Computed values

Formula & Case & Functional & Remark & Hf-177 isotropic HFCC [MHz] & Dipolar ¹⁷⁷Hf hyperfine coupling constant T (A∥ = a_iso + 2T) [MHz] \\
\hline
ferroelectric orthorhombic hafnium(IV) oxide & H interstitial (Hᵢ), charge 0, spin 1/2, about C1 symmetry, nucleus: Hf with 7 O at 2.08 to 2.25 Å and 1 H at 2.54 Å, 2.54 Å from the atom with the most spin & PBEsol on HSE06 geometries & hardly checked against measurements for such a metal; this charge is never the stable one; the electron may be partly the host's own; the orbital term is left out, and may be large; the isotropic part lacks core polarization & 12.8 & 9.24 \\